DFT results

Compound & Space group & Case & Theory & Remark & Result \\
\hline
Au3Cu2 & R-3m & - & r²SCAN+SOC & - & N(E) within ~0.4 eV of EF 0.302 states/eV per atom \\
IrRh2W & No. 38 & - & r2SCAN meta-GGA & - & N(E) within ~0.4 eV of EF 0.648 states/eV per atom \\
ZrTi3V2Si6 & Pm & - & DFT (PBEsol) & - & N(E) within ~0.4 eV of EF 0.655 states/eV per atom \\
Ca3Zn11 & No. 71 & - & r2SCAN meta-GGA & - & N(E) within ~0.4 eV of EF 0.354 states/eV per atom; G_VRH 31.90 GPa; Young's modulus (Voigt–Reuss–Hill average) 81.93 GPa; Poisson's ratio from the Hill-averaged bulk and shear moduli 0.284; polycrystalline longitudinal sound velocity 4.376 km/s; polycrystalline shear wave velocity 2.403 km/s \\
GePdPt & No. 186 & - & DFT (PBEsol) & - & N(E) within ~0.4 eV of EF 0.341 states/eV per atom \\
HfNbPtS6 & No. 156 & - & r²SCAN+D3(BJ) & - & N(E) within ~0.4 eV of EF 0.234 states/eV per atom \\
AlRu2Si & No. 123 & Pt at the Ru position, 1 out of 16 & HSE06 hybrid DFT & doubtful & N(E) within ~0.4 eV of EF 0.164 states/eV per atom \\
Co4NiSi5 & P4/m & Pt substituting for Ni, 1 in 4 & DFT (PBEsol) & - & N(E) within ~0.4 eV of EF 0.583 states/eV per atom; spin polarization P close to the Fermi level -4.47 %; total spin moment ms of the cell 3.134 Bohr magnetons; max. atomic spin moment ms 0.253 Bohr magnetons \\